Simulation summary

ordered Hf<sub>0.5</sub>Zr<sub>0.5</sub>O<sub>2</sub> in Pc, H–C defect pair (H<sub>i</sub>–C<sub>O</sub>), C1-symmetry defect of charge +3 at a 3-fold coordinated oxygen site, polar orthorhombic structure with alternating (001) layers of hafnium and zirconium by PBEsol at r²SCAN's lattice (remark: the structure may be metastable in r2SCAN) => bond length C-H (at the defect) 1.113 Å
Ru(0001), with a quarter layer of O in hcp hollows (2×2), C atom (bonded to 3 H and Si; C-Si 1.87 Å; one of 3 alike) of intact adsorbed SiMe4, coverage 0.99 per nm² by r²SCAN+rVV10 => bond length C-H 1.09 Å, height above the adsorbate-free surface's top heavy atom 2.9 Å
pristine GaN (10-10) facet, C atom (in CH3; bonded to 3 H, and to Ga of the surface) of reacted SiMe3(NMe2) (split into C4H12NSi (on Ga and N) and CH3 (on Ga)), θ = 1.01 nm⁻² by r²SCAN+rVV10 (remark: other products may be lower) => bond length C-H 1.09 Å, bond length C-Ga (to the surface) 1.98 Å, height above the adsorbate-free surface's top heavy atom 2.0 Å
amorphous SiO<sub>2</sub> with 4.1 OH groups/nm², C atom (in C4H11OSi; bonded to 2 H, O and C) of the adsorbed product of the step O-H* + SiMe3(OEt) → O-SiMe2(OEt)* + CH4, θ = 0.69 nm⁻² by r²SCAN+rVV10 (remark: one small patch, and a learned potential made the glass; the surface is metastable, as it has a lower form; the product may have lower forms) => bond length C-H 1.09 Å, bond length C-O 1.44 Å, bond length C-C 1.51 Å, height above the adsorbate-free surface's top heavy atom -0.5 Å